We ran PBEsol on the band of the O-H stretch of hydrogen-bonded OH bonded to Hf and Si (one mode per cell) at the reacting site before the step O-HfI3* + H2S → O-HfI2(SH)* + HI (earlier: HfI4 binds at O-H and loses I as HI) on α-cristobalite SiO2(101) with 4.9 single silanols per nm² (1.6 nm² cell) (remark: not checked against measurements; rough, from few k-points) and found that its sum of the two in-plane components of the infrared intensity per cell is 1000 km/mol.